First-principles data

| Formula | Space group | System | Method | Remark | Result | experiment |
|---|---|---|---|---|---|---|
| AuLiTe4 (010) surface | P2/c | 4.4 Å film | PBEsol | - | computed E_g (direct) 1.032 eV | - |
| zinc-blende Sn0.5Ge0.5 | - | - | WC | - | density of states N(E) averaged over approximately E_F ± 0.4 eV 0.088 states/eV per atom | - |
| In4GaPAs4 | I-4m2 | (100) surface, 4.2 Å film | PBEsol | - | ionization energy 5.11 eV | - |
| CoAgAl (11-20) surface | P3m1 | 5.6 Å film | MACE-MPA-0 (machine-learned potential) | - | E_surf 1.14 J/m² | - |
| Al6C3SeS2 | P31m | (10-10) surface, 15.5 Å film | PBEsol | - | E_surf 1.13 J/m² | - |
| InGa2Al2P5 | Cm | - | PBE | - | average electron effective mass 0.38 m_0 | - |
| Tl3VSe3S | R3m | - | LDA | doubtful: it includes the strain energy of another functional's geometry | formation energy from the elements -0.49 eV per atom | - |
| CdHgZnTe3 (010) surface | Imm2 | 9.0 Å film | HSE06 | - | computed E_gap 1.91 eV | - |
| CaZn2P2 | P-3m1 | (11-20) surface, 8.0 Å film | WC | doubtful: it includes the strain energy of another functional's geometry | E_surf 0.86 J/m² | - |
| CoAgCu2 (11-20) surface | P-6m2 | 7.8 Å film | r²SCAN | - | WF 4.31 eV | - |
| ordered FeS0.5Se0.5 | P2_1/m | nanosheet, 3 layers | rVV10 | doubtful | ⟨d_NN⟩ 2.208 Å; thickness excluding van der Waals radii 13.50 Å; average interlayer spacing 5.319 Å | - |
| antifluorite rubidium selenide (111) surface | Fm-3m | 9.2 Å film | PBE | - | computed E_gap 1.69 eV | - |
| TiSnSe | P3m1 | P-on-Se substitution (P_Se), 1 in 9 | PBEsol | - | unit cell dimension a 3.339 Å; c-axis length 6.248 Å; average distance from the impurity site to the 3 nearest atoms 2.426 Å; atomic volume change ΔΩ/Ω_0 -1.062 % | - |
| GaAl5N6 | P31m | - | PBE | - | unit cell dimension a 5.442 Å; c-axis length 5.061 Å | - |
| NbVCO | R3m | - | r²SCAN | - | computed E_gap 0.00 eV | - |
| chalcopyrite copper gallium diselenide (110) surface | - | 8.0 Å film | PBEsol | - | ionization energy 5.20 eV | - |
| HfZr2TiO8 | C222 | - | PBEsol | - | atomic volume 13.4 Å^3/atom | - |
| rock-salt HfN | Fm-3m | neutral Hf vacancy, 32-atom cell | PBE | - | density of states N(E) averaged over approximately E_F ± 0.4 eV 0.294 states/eV per atom | - |
| Na3Ba2SrP3 | Amm2 | - | PBE | doubtful: it includes the strain energy of another functional's geometry | alloy formation enthalpy from the P-62m parent compounds NaSrP and NaBaP 2.497 meV atom⁻¹ | - |
| boron subphosphide | R-3m | - | PBEsol | - | formation energy from the elements -0.29 eV per atom | formation enthalpy -129.7 kJ/mol (298 K, from white phosphorus; uncertainty up to 25 kcal/mol; assumed Debye temperature used, vapour equilibrium) |
| chromium tantalate (110) surface | I4_1md | 9.3 Å film | MACE-MPA-0 (machine-learned potential) | - | E_surf 1.25 J/m² | - |
| Zr2SSe3 | Cm | sheet, 1 layer | rev-vdW-DF2 | - | m_h* (harmonic average over directions) 0.187 m_0 | - |
| 1T-PtSSe | - | nanosheet, 2 layers | r2SCAN+rVV10 | doubtful | ionization energy 4.85 eV | - |
| TiNbCu4 | Amm2 | - | PBEsol | - | formation energy from the elements 0.02 eV per atom | - |
| Ga2AlAs3 | P3m1 | (11-20) surface, 6.1 Å film | HSE06@PBE | - | computed E_gap 0.95 eV | - |
| In3Al3P3Sb2As (10-10) surface | P31m | 6.3 Å film | r²SCAN | - | electron affinity χ 4.51 eV | - |
| ZnSiO3 | R32 | - | MACE-MPA-0 (machine-learned potential) | - | elastic stiffness constant C44 78.80 GPa; Voigt-Reuss-Hill Poisson ratio ν_VRH 0.332; polycrystalline longitudinal elastic wave velocity v_l 7.756 km/s; transverse elastic wave velocity in the polycrystal 3.893 km/s; elastic Debye temperature θ_D 620.8 K | - |
| γ-TiCu | P4/nmm | (001) surface, 17.5 Å film | PBEsol | - | WF 4.25 eV | - |
| InAl2BP4 (11-20) surface | P3m1 | 5.6 Å film | PBEsol+D3 | - | electron affinity χ 4.76 eV | - |
| ordered Sr0.2Ca0.8S | R-3m | - | PBEsol | - | unit cell dimension a 4.035 Å; c-axis length 49.44 Å; theoretical density 2.917 g/cm3; ⟨d_NN⟩ 2.843 Å; closest atom–atom distance 2.831 Å | - |
| Si2GeO6 | C2 | - | LDA | - | computed E_gap 4.62 eV | - |
| CoPdSi2 | P2_1 | - | PET-OMat-S (machine-learned potential) | - | Hill shear modulus 53.18 GPa; E_Hill 145.4 GPa | - |